DFT results

1. GaIn2Mg5(321) surface [I4/mcm]: r²SCAN work function Φ 3.84 eV
2. BaGe2Pd2(103) surface [I4/mmm]: GGA-PBEsol work function Φ 3.32 eV
3. C2NNb3(01-11) surface [P-3m1]: r²SCAN work function Φ 3.79 eV
4. FeGe2Mn3(010) surface [Ibam]: r²SCAN work function Φ 4.14 eV
5. CuPd2Sr3(11-20) surface [P-3m1]: r²SCAN work function Φ 2.38 eV
6. Cu3Au-type Cu3Pd(111) surface: GGA-PBEsol work function Φ 4.93 eV
7. C6MoNb3Ti2(10-1) surface [C2/m]: r²SCAN work function Φ 3.72 eV
8. B2FeV2(201) surface [P4/mbm]: r²SCAN work function Φ 4.67 eV
9. B4CaMn(111) surface [Pbam]: r²SCAN work function Φ 3.22 eV
10. Al2Mo3RuTc4(110) surface [P4/mmm]: GGA-PBEsol work function Φ 4.82 eV
11. TaMo [Pm-3m], (110) surface: r²SCAN work function Φ 4.67 eV
12. cubic Laves phase LaMg2(331) surface: r²SCAN work function Φ 3.16 eV
13. LaOZn(10-14) surface [R-3m]: r²SCAN work function Φ 3.03 eV
14. La3N5Ru(101) surface [I4/mcm]: r2SCAN+rVV10 work function Φ 3.05 eV
15. Li3Pd(100) surface [Fm-3m]: r²SCAN work function Φ 2.86 eV
16. CaP2Rh2(102) surface [I4/mmm]: r²SCAN work function Φ 4.06 eV
17. Al3Re2W2(001) surface [I4/mmm]: r²SCAN work function Φ 3.08 eV
18. LaO4Sr3(110) surface [Pm-3m]: GGA-PBEsol work function Φ 2.29 eV
19. AsSTa(001) surface [Immm]: r2SCAN+rVV10 work function Φ 5.00 eV
20. CRe2(10-10) surface [P63/mmc]: r²SCAN work function Φ 5.06 eV
21. InOTi3(130) surface [Cmcm]: r²SCAN work function Φ 3.85 eV
22. C5Y4(100) surface [Pbam]: r²SCAN work function Φ 3.39 eV
23. LaPt2Sr4(511) surface [C2/c]: r²SCAN work function Φ 2.44 eV
24. CaDyLuN6Ta2W(310) surface [C2221]: r²SCAN work function Φ 3.10 eV